First-principles data

## BaO (P63/mmc)
HSE06 hybrid DFT results
a: 4.522 angstrom
c: 5.572 angstrom
crystal density: 5.160 g/cm^3
mean nearest-neighbor separation: 2.611 angstrom
shortest interatomic distance d_min: 2.611 angstrom
expt.: BaO (rock salt, Fm-3m): density = 5.992 g/cm³ (298 K, X-ray density)

## SiGe (R3), neutral missing germanium atom (next to 2 Ge and 2 Si), 32-site supercell, μ_Ge at the Ge-rich limit
r2SCAN meta-GGA results
formation energy E_f: 1.9 eV

## CaIrPtSi2 (P4/nmm), neutral platinum on the iridium site, supercell size: 30 atoms, reference: pure elements
rMS-RPBEl results
remark: doubtful: it includes the strain energy of another functional's geometry
formation energy E_f: -0.2 eV

## FeAlGe (P4_2/mmc)
HSE06 hybrid DFT results
elastic constant C33: 387.4 GPa
elastic constant C44: 67.28 GPa
Poisson's ratio (Hill): 0.265

## (101) Rh2PdSi2 surface (P4/mbm), 10.3 Å thick
r2SCAN+D3(BJ)-ATM results
remark: doubtful: it includes the strain energy of another functional's geometry
surface formation energy: 2.2 J m⁻²

## chalcopyrite AgGaS2 (I-42d), Bi substituting for Ag, 25% Bi
DFT (PBEsol) results
remark: doubtful
total magnetic moment per cell: 0.298 μB
largest on-site spin moment: 0.080 μB

## Cd4SnS5 (I4/mmm)
HSE06 hybrid DFT results
calculated bandgap energy: 0.0 eV

## (110) Mg2Rh3In surface (P4/mmm), 8.9 Å thick
PET-OMat-S (machine-learned potential) results
surface formation energy: 1.4 J m⁻²

## LiMgFeO3 (C2)
r2SCAN-L results
calculated largest Eg near the Fermi energy: 0.840 eV
calculated E_LUMO − E_HOMO: 0.840 eV

## Mg2Zn4S5Te (P3)
r2SCAN meta-GGA results
calculated largest Eg near the Fermi energy: 2.857 eV
calculated E_LUMO − E_HOMO: 2.857 eV

## perovskite KTaO3, silver at the tantalum position, 25% Ag-doped
r2SCAN meta-GGA results
a: 4.003 angstrom
average distance from the dopant site to its 6 nearest neighbors: 2.060 angstrom
ΔV_atom/V_atom: 0.981 %

## AgSO4 (P-1), neutral oxygen self-interstitial, supercell size: 36 atoms, reference: pure elements
SevenNet-0 (machine-learned potential) results
formation energy E_f: 1.1 eV